First-principles data

an Al dangling bond (backed by three N) near the interface of Si3N4 on the polar faces of Al0.25Ga0.75N, 0.7 Å into the Al0.25Ga0.75N from interface 1, the metal face, (0001), of Al0.25Ga0.75N against Si3N4 | TASK (remark: one site in one model; shallow levels aren't counted) | equilibrium charge state with EF = E_VBM of Al0.25Ga0.75N: 1 e | charge state with the lowest formation energy for EF at the CBM of Al0.25Ga0.75N: 0.00 e